First-principles data

formula, system, functional, remark, result
Ru(10-10) with 1.1 F per nm² on its terrace, "etch step *RuO3 + *F → RuO3F(g) (the Ru is an adatom, and takes F from the terrace), 0.92 nm² cell", RPBE//r²SCAN+rVV10, not checked against measurements; its electronic state is in doubt; r2SCAN+rVV10's magnetism here may be an artefact; the initial surface has a lower form, "energy of reaction to the adsorbed products, desorption energy not included 0.08 eV"
H interstitial defect in the vicinity of the orthorhombic HfO2(100)/a-Al2O3 interface, "3.6 Å into the amorphous Al2O3 from interface 1, bonded to 1 O at charge +1, bonded to 2 Al at charge -1", r²SCAN, one site in one model; a metastable level in HSE06; includes a wider rearrangement of the stack; the same calculation in HSE06 missed its lab check, "E(+1/0) − E_v, orthorhombic HfO2 4.63 eV"
gaseous SiMe3(OtBu), name: (tert-butoxy)trimethylsilane, G0W0@ωB97X-D3(BJ)//ωB97X-D3(BJ), -, "BE of occupied level 13 (levels counted from the highest, degeneracies grouped) 19.0 eV"
amorphous ZrO2 on amorphous Al2O3, O atom (bonded to 4 Zr at 2.15 to 2.68 Å; 5.1 Å from the defect's centre; 5.1 Å into the amorphous ZrO2 from the other interface) at an O vacancy (charge 0; 5.6 Å into the amorphous ZrO2 from the interface) in a stack, HSE06 ΔSCF, atoms' shifts narrowly missed their lab check; one small model of the interface, O 1s CLS vs. the same atom with the defect absent -0.09 eV
amorphous InZnO_x (In/Zn = 1/2), "Zn atom (bonded to 5 O; 3.65 Å from the defect) at interstitial H (charge -1; as H on metal; nearest metals Zn at 1.8 Å, In at 1.9 Å, In at 2.3 Å, Zn at 2.8 Å and Zn at 3.2 Å)", HSE06 on r²SCAN geometries, such values missed their lab check; a learned potential made the glass; usually not the lowest form at this charge; includes a lasting rearrangement of the glass, QCC C_Q for Zn-67 16.8 MHz
fluorine incorporated in place of oxygen in a low-density amorphous InGaZnO4 network (mass density 5.24 g/cm³), "at an O site originally bonded to Ga at 1.87 Å, In at 2.11 Å, In at 2.15 Å, Fermi level at the conduction band minimum, against ½F2 and ½O2", DD-PBE0, a learned potential made the glass; not checked against measurements; one site in one model; it settled at another place or with other bonds, E^f (q = +1) -0.08 eV
ZnSe (F-43m) at 6.25% Na occupancy of the Zn site (1.4×10²¹ Na atoms per cm³), "periodic array of neutral dopants, at the undoped r2SCAN lattice, no spin-orbit coupling", HSE06 on r²SCAN geometries, not checked against measurements, "v_doped/v_undoped (band velocity at the Fermi surface, supercell folding corrected) 0.85; Bloch character of the unfolded band at the Fermi energy 79 %; Na contribution to the band at the Fermi level 0.4 %; contribution of the replaced host atom to the band at the Fermi surface before doping 1.2 %"
amorphous In-Ga-Zn-O (In:Ga:Zn = 1:1:2), "H atom (neighbours Zn at 1.61 Å (which has 3 O); nearest O at 2.55 and 2.81 Å; H at 1.59 Å) at two interstitial H from a split H2 (charge 0; as one H on metal and a hydroxyl; the metals nearest to either H are Zn at 1.6 Å, Zn at 2.5 Å, In at 2.6 Å, In at 2.6 Å and In at 2.8 Å)", HSE06 on r²SCAN geometries, "such values missed their lab check, which had only other elements; a learned potential made the glass", ²H NMR quadrupolar coupling parameter C_Q 0.052 MHz; EFG asymmetry parameter η 0.27
a single Sn adatom at an A step (with a square microfacet) of Ir(111), -, transition-state theory on RPBE with r²SCAN+rVV10's prefactor, the same calculation in r2SCAN+rVV10 missed its lab check on barriers, per-path rate constant for interlayer hopping down the step at 25 °C 1.7e+10 s⁻¹; per-path rate constant for interlayer hopping down the step at 100 °C 4.1e+10 s⁻¹
dissociation step *Hf(NH3)Cl → *HfCl + *NH3 on the (100) facet of HfN terminated by both Hf and N, -, rev-vdW-DF2, this method puts whole depositions too far uphill, Δ_rE for separately adsorbed species 0.08 eV
sphalerite (ZnS), "S-site Sn (Sn_{S}), with the pure elements as reservoirs", rev-vdW-DF2 with HSE06 band edges, not checked against measurements, defect formation energy at mid-gap 4.69 eV; most stable charge state with the Fermi level at midgap 0.00 e
amorphous InZnO_x (In/Zn = 1/3), "O atom (bonded to 1 In and 3 Zn at 1.93 to 2.25 Å), defect-free, quenched sample 7", r²SCAN with semicore states, such values missed their lab check; a learned potential made the glass, ¹⁷O quadrupolar coupling constant C_Q -0.68 MHz